[MACE-MPA-0 (machine-learned potential)] PdCoGeSi (space group Pm, monoclinic): B0 = 154 GPa